We ran r²SCAN on YNbSi in P4/nmm and found that its lowest optical phonon at the zone centre (negative if imaginary) is 126.2 cm⁻¹. We ran r²SCAN on beta-Ga₂Se₃ (ε_biax = +1.6% in the (001) plane) and found that its energy relative to the unstrained cell is 3.014 meV/atom and its mean in-plane stress, positive in tension is 1.150 GPa. We ran r²SCAN on ZrInSn in Cmcm and found that its volume is 23 Å³ per atom. When Na₂AcLaSe₄ in P2/m is calculated with r2SCAN+SOC (remark: doubtful: it includes the strain energy of another functional's geometry), the formation energy is -2.0 eV per atom. When La₂Pd₂O₅ in P4₂/m (shear strain of +1.5% between the [001] and [110] directions) is calculated with r²SCAN, the mean distance to the nearest neighbour is 2.144 Å, the shortest distance from O to its first shell of neighbours is 2.029 Å and the longest distance from O to its first shell of neighbours is 2.375 Å. When Sr₃GeO₄ in Amm2 is calculated with HSE, the lowest optical phonon at the zone centre (negative if imaginary) is -302.3 cm⁻¹. We ran PET-OMAD-S (machine-learned potential) on Cd5S2Te3 in I-4m2 and found that its elastic constant C44 is 20.21 GPa, its Poisson's ratio (Hill average) is 0.359, its longitudinal speed of sound in a polycrystal is 3.450 km/s, its transverse speed of sound in a polycrystal is 1.619 km/s and its elastic Debye temperature is 174.4 K. We ran MACE-MPA-0 (machine-learned potential) on Ti₃Mg₂ in R-3m (ε_biax = -2.4% in the (0001) plane) (remark: without LO-TO splitting) and found that its highest zone-center phonon is 292 cm⁻¹. When Ti₄ZnInN₂ in P-6m2 is calculated with PBEsol+DMFT, the largest lasting moment of a d shell in the paramagnet is 0.116 μB, the largest instantaneous moment of a d shell is 1.576 μB and the mass enhancement of the quasiparticles is 1.202. When KLiPdO₂ in C2/m is calculated with HSE, the lowest optical phonon at the zone centre (negative if imaginary) is -38.80 cm⁻¹. We ran GGA-PBEsol on BaVF₆ in R-3m and found that its formation energy is -3.3 eV per atom. We ran MACE-MPA-0 (machine-learned potential) on Sc₃GaO in Pmmm and found that its lowest optical phonon at the zone centre (negative if imaginary) is 106.7 cm⁻¹. We ran GGA-PBEsol on MgY2GeO6 in R-3 and found that its bulk modulus is 137 GPa. We ran GGA-PBEsol on TiCoIrAl in Pmmm and found that its Drude plasma energy (mean over directions) is 3.599 eV, its resistivity times mean free path, ρλ (mean over directions) is 15.38 10⁻¹⁶ Ω m², its Poisson's ratio (Hill average) is 0.316, its longitudinal speed of sound in a polycrystal is 5.700 km/s, its transverse speed of sound in a polycrystal is 2.957 km/s and its elastic Debye temperature is 417.1 K. When Ag₂ZrCl₆ in R-3 is calculated with GGA-PBEsol (remark: without LO-TO splitting), the highest zone-center phonon is 319 cm⁻¹. When Hf₄V₂CN in P-3m1 is calculated with PBEsol+DMFT, the largest lasting moment of a d shell in the paramagnet is 1.562 μB, the largest instantaneous moment of a d shell is 2.463 μB and the mass enhancement of the quasiparticles is 2.199. When FeCo₂Sn₄ in I4/mmm is calculated with PBEsol+SOC, the magnetic moment is 0.3 μB per atom. When SnSiS₂Te₂ in P2₁ is calculated with r2SCAN+D3(BJ), the formation energy is -0.4 eV per atom. We ran BEEF-vdW on LuMoO4I in C2/m and found that its electron effective mass is 1.40 electron masses. When Ca2Cu4SeS3 in Cm is calculated with GGA-PBEsol, the formation energy is -1.0 eV per atom. When Si5C3Ge2 in I-4m2 (+1.6% biaxial strain in the (001) plane) is calculated with GGA-PBEsol, the density of states within about 0.2 eV of the Fermi level is 0.149 states/eV per atom and the mean in-plane stress, positive in tension is 2.813 GPa. We ran r2SCAN+SOC on Y₂C electride in R-3m (shear strain of +3% between the [11-20] and [1-100] directions) and found that its density of states within about 0.2 eV of the Fermi level is 0.764 states/eV per atom and its mean Fermi velocity is 2.326 10⁵ m/s. When PbSc₂RuO₆ in R3 (ε_biax = +2% in the (0001) plane) is calculated with SevenNet-l3i5 (machine-learned potential) (remark: without LO-TO splitting), the highest zone-center phonon is 565 cm⁻¹. We ran vdW-DF-cx on CdHg2ZnTe4 in I-4 and found that its volume is 33 Å³ per atom.